Simulation summary

Formula, System, Functional, Remark, "Ta 4f7/2 binding energy (referenced to the Fermi level, calibrated to one measured line) [eV]"
"bare cubic TaN(100), distorted", "surface Ta atom (bonded to 5 N, and to Si of the adsorbate; 0.6 Å below the adsorbate-free surface's top heavy atom) beside reacted SiMe3(NHSiMe3) (split into C3H10NSi (on Ta) and C3H9Si (on Ta)), coverage 0.65 per nm²", r²SCAN ΔSCF on r²SCAN+rVV10 geometries, "its lab check passed, but had no case like this; the thin slab distorts; the surface is metastable, as it has a lower form; the slab is probably too thin, so it may be 0.4 eV off; its calibration, in a metal, may not carry over; other products may be lower", 23.67